First-principles data

Crystal & Case & Theory & Remark & Mean high-frequency relative permittivity \\
\hline
Sc/P co-substituted Hf₀.₅Zr₀.₅O₂ (monoclinic, P21/c) with cation fractions of 9.38% and 9.38%, respectively & cell and ions relaxed to zero stress, single Hf₁₃Zr₁₃Sc₃P₃O₆₄ SQS cell & r²SCAN+rVV10 & not checked against measurements & 4.46 \\
polar orthorhombic HfO₂ (space group Pca2_1) with 6.25% of the cations replaced by Sr and 12.5% by Ta & cell and ions relaxed to zero stress, single Hf₂₆Ta₄Sr₂O₆₄ SQS cell & HSE06 & not checked against measurements & 4.45 \\
polar orthorhombic (Pca21) HfO2 with Si on 3.12% of the cation sites and Ce on 3.12% of the cation sites & stress-free, one quasi-random Hf30SiCeO64 cell & PBEsol & not checked against measurements & 5.19 \\
tetragonal (P42/nmc) Hf0.75Zr0.25O2 with Ge on 3.12% of the cation sites & stress-free, one quasi-random Hf23Zr8GeO64 cell & r2SCAN & not checked against measurements & 4.80 \\
polar orthorhombic (Pca21) ZrO2 with Ge on 3.12% of the cation sites and Sn on 3.12% of the cation sites & stress-free, one quasi-random Zr30GeSnO64 cell & HSE06 & not checked against measurements & 4.64 \\
La,Ti-codoped m-Hf₀.₅Zr₀.₅O₂ (P21/c), 12.5% La and 6.25% Ti per cation site, compensating V_O on 3.12% of O sites & cell and ions relaxed to zero stress, single Hf₁₃Zr₁₃La₄Ti₂O₆₂ SQS cell & r2SCAN & not checked against measurements & 4.73 \\
Hf₀.₇₅Zr₀.₂₅O₂ in the tetragonal P42/nmc structure with Sc replacing 12.5% of the cations, charge-balanced by vacancies on 3.12% of the O sites & cell and ions relaxed to zero stress, single Hf₂₁Zr₇Sc₄O₆₂ SQS cell & r2SCAN & not checked against measurements; the tetragonal cell is distorted, and is tetragonal only on average & 4.75 \\
t-phase HfO₂ (space group P42/nmc) with 9.38 cation% Sc and 9.38 cation% V & cell and ions relaxed to zero stress, single Hf₂₆Sc₃V₃O₆₄ SQS cell & r²SCAN+rVV10 & not checked against measurements; the tetragonal cell is distorted, and is tetragonal only on average; the cell is held, and may deform if free & 4.95 \\
tetragonal P42/nmc phase of HfO₂ with La (3.12% of cation sites) and Y (3.12% of cation sites), charge-balanced by vacancies on 1.56% of the O sublattice & cell and ions relaxed to zero stress, single Hf₃₀LaYO₆₃ SQS cell & PBEsol & not checked against measurements; the tetragonal cell is distorted, and is tetragonal only on average & 5.11 \\
polar orthorhombic HfO₂ (space group Pca2_1) with 3.12% of the cations replaced by Sc and 3.12% by V & cell and ions relaxed to zero stress, single Hf₃₀ScVO₆₄ SQS cell & HSE06 & not checked against measurements & 4.48 \\
Hf₀.₂₅Zr₀.₇₅O₂ in the tetragonal P42/nmc structure with Ga replacing 6.25% of the cations, charge-balanced by vacancies on 1.56% of the O sites & cell and ions relaxed to zero stress, single Zr₂₃Hf₇Ga₂O₆₃ SQS cell & LDA & not checked against measurements & 5.42 \\
polar orthorhombic (Pca21) Hf0.5Zr0.5O2 with Gd on 6.25% of the cation sites, Ge on 3.12% of the cation sites and compensating vacancies on 1.56% of the O sites & stress-free, one quasi-random Zr15Hf14Gd2GeO63 cell & LDA & not checked against measurements & 5.25 \\
t-HfO₂ (P42/nmc) doped with N and H at 3.12% and 3.12% of the anion positions, respectively & Hf₃₂O₆₀N₂H₂ cell at its equilibrium lattice parameters & PBEsol & not checked against measurements & 5.34 \\
P21/c monoclinic phase of HfO₂ with Tb dopants at 18.8% of cation sites and charge-neutralizing O vacancies at 4.69% of sites & cell and ions relaxed to zero stress, single Hf₂₆Tb₆O₆₁ SQS cell & PBEsol & not checked against measurements & 4.77 \\
t-phase Hf₀.₅Zr₀.₅O₂ (space group P42/nmc) with 12.5 cation% Sc and 6.25 cation% Mo & cell and ions relaxed to zero stress, single Hf₁₃Zr₁₃Sc₄Mo₂O₆₄ SQS cell & PBEsol & not checked against measurements; the tetragonal cell is distorted, and is tetragonal only on average & 5.51 \\
monoclinic ZrO₂ of space group P21/c doped with Sc at a 6.25% cation-site fraction and H at a 3.12% anion-site fraction & cell and ions relaxed to zero stress, single Zr₃₀Sc₂O₆₂H₂ SQS cell & PBEsol & not checked against measurements & 5.28 \\
Sc/P co-substituted HfO₂ (monoclinic, P21/c) with cation fractions of 3.12% and 3.12%, respectively & cell and ions relaxed to zero stress, single Hf₃₀ScPO₆₄ SQS cell & r2SCAN & not checked against measurements & 4.45 \\
vacancy-compensated C-doped Hf₀.₅Zr₀.₅O₂ (monoclinic, P21/c) with 3.12% C on anion sites and 3.12% vacancies on O sites & cell and ions relaxed to zero stress, single Hf₁₆Zr₁₆C₂O₆₀ SQS cell & r²SCAN+rVV10 & not checked against measurements & 4.96 \\
Ga/P co-substituted Hf₀.₅Zr₀.₅O₂ (monoclinic, P21/c) with cation fractions of 6.25% and 6.25%, respectively & cell and ions relaxed to zero stress, single Hf₁₄Zr₁₄Ga₂P₂O₆₄ SQS cell & r2SCAN & not checked against measurements & 4.52 \\
vacancy-compensated C-doped ZrO₂ (monoclinic, P21/c) with 1.56% C on anion sites and 1.56% vacancies on O sites & Zr₃₂CO₆₂ cell at its equilibrium lattice parameters & PBEsol & not checked against measurements & 5.44 \\
Al/P co-substituted Hf₀.₅Zr₀.₅O₂ (monoclinic, P21/c) with cation fractions of 3.12% and 3.12%, respectively & cell and ions relaxed to zero stress, single Hf₁₅Zr₁₅AlPO₆₄ SQS cell & HSE06 & not checked against measurements & 4.29 \\
tetragonal (P42/nmc) Hf0.5Zr0.5O2 with Na on 6.25% of the cation sites and compensating vacancies on 4.69% of the O sites & stress-free, one quasi-random Hf15Zr15Na2O61 cell & r2SCAN & not checked against measurements; the tetragonal cell is distorted, and is tetragonal only on average; the atoms moved further after the cell was relaxed, which leaves some stress & 4.71 \\
tetragonal (P42/nmc) ZrO2 with Se on 3.12% of the anion sites & stress-free, Zr32O62Se2 cell & HSE06 & not checked against measurements; the tetragonal cell is distorted, and is tetragonal only on average; the cell is held, and may deform if free & 4.86 \\
tetragonal (P42/nmc) Hf0.5Zr0.5O2 with Tb on 6.25% of the cation sites and compensating vacancies on 1.56% of the O sites & stress-free, one quasi-random Hf15Zr15Tb2O63 cell & HSE06 & not checked against measurements & 4.56 \\
monoclinic ZrO₂ of space group P21/c doped with La at a 6.25% cation-site fraction and Cl at a 3.12% anion-site fraction & cell and ions relaxed to zero stress, single Zr₃₀La₂O₆₂Cl₂ SQS cell & LDA & not checked against measurements & 5.38 \\
La,H-codoped polar orthorhombic Hf₀.₅Zr₀.₅O₂ (Pca2₁) with La on 3.12% of cation sites and H on 1.56% of anion sites & cell and ions relaxed to zero stress, single Zr₁₆Hf₁₅LaO₆₃H SQS cell & r²SCAN+rVV10 & not checked against measurements & 4.90 \\
polar orthorhombic (Pca21) Hf0.25Zr0.75O2 with Ba on 3.12% of the cation sites and compensating vacancies on 1.56% of the O sites & stress-free, one quasi-random Zr24Hf7BaO63 cell & HSE06 & not checked against measurements & 4.59 \\
tetragonal (P42/nmc) Hf0.75Zr0.25O2 with Gd on 6.25% of the cation sites and compensating vacancies on 1.56% of the O sites & stress-free, one quasi-random Hf23Zr7Gd2O63 cell & r²SCAN+rVV10 & not checked against measurements & 4.81 \\
t-phase Hf₀.₅Zr₀.₅O₂ (space group P42/nmc) with 6.25 cation% Zn and 6.25 cation% W & cell and ions relaxed to zero stress, single Hf₁₄Zr₁₄Zn₂W₂O₆₄ SQS cell & PBEsol & not checked against measurements; the tetragonal cell is distorted, and is tetragonal only on average; the cell is held, and may deform if free & 5.37 \\
polar orthorhombic Hf₀.₅Zr₀.₅O₂ (space group Pca2_1) with 6.25% of the cations replaced by Mg and 12.5% by Ta & cell and ions relaxed to zero stress, single Hf₁₃Zr₁₃Ta₄Mg₂O₆₄ SQS cell & PBEsol & not checked against measurements & 5.35 \\
monoclinic (P21/c) HfO2 with Y on 6.25% of the cation sites and V on 6.25% of the cation sites & stress-free, one quasi-random Hf28Y2V2O64 cell & r2SCAN & not checked against measurements & 4.74 \\
ZrO₂ in the tetragonal P42/nmc structure with Sc replacing 12.5% of the cations, charge-balanced by vacancies on 3.12% of the O sites & in-plane lattice fixed to the polar phase's (001) plane at -2% biaxial strain, most stable orientation of this phase, one Zr₂₈Sc₄O₆₂ special quasirandom structure & r²SCAN+rVV10 & not checked against measurements & 5.02 \\